DFT results

According to rVV10, Ba3Al2Si2 in Immm has a density of states within about 0.2 eV of the Fermi level of 0.522 states/eV per atom. According to SCAN, Ta2Nb4CN2 in C2 (+1% uniaxial strain along [001], other dimensions held) has a density of states within about 0.2 eV of the Fermi level of 0.310 states/eV per atom. According to LDA (VWN), PtCu3 in Pm-3m has a density of states within about 0.2 eV of the Fermi level of 0.447 states/eV per atom. According to PBEsol, trigonal Zr3Nb3C4 in P3m1, no. 156 (remark: doubtful) has a density of states within about 0.2 eV of the Fermi level of 0.598 states/eV per atom. At the PBE level, orthorhombic MgAg in Cmcm, no. 63 shows a density of states within about 0.2 eV of the Fermi level of 0.304 states/eV per atom and a mean Fermi velocity of 11.57 10⁵ m/s. When MnSb (P63/mmc) is measured, the ordered moment is 3.3 μB (powder, for Mn, 293 K, form factor extrapolated to H = 0, neutron diffraction). At the r²SCAN+rVV10 level, hexagonal MnSb shows a density of states within about 0.2 eV of the Fermi level of 0.414 states/eV per atom, a spin polarisation near the Fermi level of 9.43 % and a largest spin moment on one atom of 3.652 μB. At the LDA (VWN) level, hexagonal ordered W0.8Mo0.2N in P-6m2, no. 187 (+1% uniaxial strain along [0001]) shows a density of states within about 0.2 eV of the Fermi level of 0.535 states/eV per atom. At the PBE+D3(BJ) level, hexagonal MoReTe4 in P-6m2, no. 187 shows a density of states within about 0.2 eV of the Fermi level of 0.564 states/eV per atom, a spin polarisation near the Fermi level of 24.34 % and a largest spin moment on one atom of 0.491 μB.